Computed values

transition-state theory on optB88-vdW//r2SCAN+rVV10 run on amorphous SiO2 with 4.1 OH per nm², tricarbonyl(cycloheptatriene)molybdenum adsorbed on a full inhibitor layer of butylphosphonic acid (bound by BuPO3H2 + OH* → PC4H10O3* + H2O; 3.4 per nm²), less one molecule per cell,, 1.45 nm² cell (remark: not checked against measurements; one patch of a glass that a learned potential made; the slab has a lower form; with estimated vibrations) finished: Arrhenius activation energy of molecular desorption at 250 °C = 0.91 eV, log10 of the rate constant for non-dissociative desorption in s⁻¹ at 150 °C = 7.0, log10 of the rate constant for non-dissociative desorption in s⁻¹ at 250 °C = 9.1, log10 of the rate constant for non-dissociative desorption in s⁻¹ at 350 °C = 10.5
transition-state theory on r2SCAN+rVV10 run on Mo(110) (clean surface), MoCl5 adsorbed on a full inhibitor layer of acetic acid (bound by AcOH → C2H3O* + O* + ½ H2; 3.9 per nm²), less one molecule per cell,, simulation cell cross-section 1.54 nm² (remark: not checked against measurements; with estimated vibrations) finished: Arrhenius activation energy of molecular desorption at 400 °C = 3.92 eV, log10 of the prefactor of molecular desorption in s⁻¹ at 400 °C = 18.1, log10 of the rate constant for non-dissociative desorption in s⁻¹ at 250 °C = -19.8, log10 of the rate constant for non-dissociative desorption in s⁻¹ at 400 °C = -11.3, log10 of the rate constant for non-dissociative desorption in s⁻¹ at 550 °C = -6.0